Calculated properties

With HSE06-D3(BJ)//r2SCAN+rVV10 with a ωB97M-V cluster correction, we obtain for the etch step (*Si)2SiBr2 + H2O(g) → (*Si)SiBr2(OH) + *SiH (H2O breaking the Si-Si back bond; once the site has reacted with 1 Br2) on Si(100)-(2×1), with one Br on each dimer atom (1.18 nm² cell) (remark: not checked against measurements; includes the strain of a crowded layer; one ligand starts as a bridge to another atom) an adsorption energy E_ads before reaction (negative = exothermic) of -0.20 eV. Calculations on the elementary step AlH(CH3)2* + * → AlH(CH3)* + CH3* on Al-terminated NiAl(100) with rev-vdW-DF2 (remark: the saddle has no imaginary mode on a rigid slab) yield an Al-C separation at the saddle point for the dissociating bond of 2.36 angstrom, a net QTAIM charge on the adsorbate in the transition state of -0.99 e and a ZPE correction to the forward barrier of -0.01 eV. With RPBE ΔSCF on r2SCAN+rVV10 geometries, we obtain for an O atom (in CO; bonded to C) of the adsorbed product of the step Ni(CO)4 → Ni(CO)3* + CO* on pristine iridium (111) substrate (adsorption density 0.98 nm⁻²) (remark: not checked against measurements; the product may have lower forms) an O 1s binding energy shift relative to O bonded to C in gas-phase Ni(CO)4 (work function of the adsorbate-free surface added) of -2.68 eV. With LAK with a full core hole on r2SCAN geometries, we obtain for an O atom (neighbours Ga at 1.80 Å (which has 4 O), Ga at 1.90 Å (5 O), In at 2.18 Å (6 O)) in amorphous In-Ga oxide (In:Ga = 1:5) (defect-free, quenched sample 4, 1 eV broadening, energy scale calibrated to ZnO's measured peak) (remark: not checked against measurements; a learned potential made the glass) a maximum cross-section σ_max of the 1st of 3 O K-edge absorption peaks of 1.39 Mb, a σ_peak (O K-edge, 2nd of 3 peaks) of 0.53 Mb and an absolute height of the 3rd of 3 oxygen K-edge absorption peaks of 0.46 Mb.